HgBr (mercurous bromide) [No. 225] / rev-vdW-DF2 / ΔHf: -0.34 eV atom⁻¹; vs observed: Hg2Br2 (I4/mmm): formation enthalpy -206.94 kJ/mol (298 K)
La2NiO4 [No. 69], +4.5% shear strain between [110] and [001] / PET-OMat-S (machine-learned potential) / elastic strain energy: 5.613 meV per atom / shearing stress (τ): 2.961 GPa
ordered Mg0.5Zn0.5O [No. 166], -0.75% biaxial strain in the (0001) plane / rigid-ion Morse (force field) / atomic volume: 9.2 Å3/atom
ordered Cd0.4Zn0.6O [No. 119] / PBE (remark: doubtful: it includes the strain energy of another functional's geometry) / ΔHf: -1.21 eV atom⁻¹
Zr2Sn2S7Se [P3m1], at 0.5 GPa / r2SCAN+rVV10 / calculated band gap: 0.73 eV
K5NaS3 [No. 189] / r2SCAN / atomic volume: 32.6 Å3/atom
ordered Ta1.5Nb0.5TiC3 [No. 5], at 10 GPa / optB88-vdW / atomic volume: 10.6 Å3/atom
Na2H [No. 164] / PBEsol / DOS within ~0.2 eV of EF: 0.187 states/eV per atom / average band velocity magnitude at EF: 7.341 10⁵ m/s